According to r2SCAN+rVV10, Ca₂TiS₄ (Pbam, no. 55) has a total magnetic moment per atom of 0.00 Bohr magnetons per atom. According to r²SCAN, breithauptite (NiSb) (P63/mmc) has a total magnetic moment per atom of 0.00 Bohr magnetons per atom. At the Boltzmann equation in PET-OMat, on a structure that the potential relaxed and DFT didn't level, CuPtO₂ (Pmna, no. 53) (temperature: 300, grain: 50) shows a mean lattice thermal conductivity κL at 300 K (BTE, machine learning potential) of 26.94 W/m·K, a κL along the highest-κL direction (BTE, MLIP, 300 K) of 34.37 W/m·K, a lattice thermal conductivity along the least conductive direction at 300 K (BTE, machine-learned potential) of 18.68 W/m·K, a MLIP-based Boltzmann-transport lattice thermal conductivity anisotropy (highest/lowest direction) at 300 K of 1.84, an average lattice thermal conductivity without isotope scattering at 300 K from the Boltzmann transport equation with a machine-learned interatomic potential of 27.34 W/m·K and a mean ratio of phonon linewidth to phonon frequency at 300 K from the Boltzmann equation with MLIP force constants of 1.17 %. According to r²SCAN, Ti₃O₅ (C2/m, no. 12) (non-spin-polarized) has a volumetric mass density of 4.36 g/cm3, an E_coh of 6.74 eV/atom and a DOS(EF) of 0.358 per eV per atom. In the lab, Ti3O5 (monoclinic, C2/m) shows a density of 4.24 g/cm³ (X-ray density) and a cohesive energy of 6.5978 eV per atom (0 K). According to HSEsol, OsGaAl (Fdd2) has a high-frequency dielectric constant of 17.47, a frequency of the softest optical mode at the Brillouin-zone center of 113 cm-1 and a frequency of the highest optical mode at the Γ point (LO–TO splitting included) of 414 cm-1. At the r²SCAN level, CoMn₃N₄ (Pm3̄m, no. 221) shows a volumetric mass density of 6.61 g/cm3, an energy above the lowest-energy combination of other phases of 65 meV atom⁻¹, an E_coh of 4.57 eV/atom and a DOS(EF) of 0.31 per eV per atom. According to r2SCAN+rVV10, Ag₂MgSnTe₄ (I4̄, no. 82) has a volumetric mass density of 5.46 g/cm3, an energy above the lowest-energy combination of other phases of 35 meV atom⁻¹ and an E_coh of 3.05 eV/atom. According to r2SCAN+rVV10, KGaGeAs2 (R3m) has a formation energy of -0.43 eV/atom.